formula  space group  theory  result
Fe3Co14Ni6B6  R-3m  r2SCAN  maximum magnetic moment on an individual atom 3.16 Bohr magnetons; volume magnetization μ0M 1.27 T; absolute spin polarisation at the Fermi level 39 %; energetic preference for ferromagnetism over the lowest-lying alternative ordering 41 meV per magnetic atom
Pr2PtS5  Pbam  r2SCAN  formation energy -1.64 eV/atom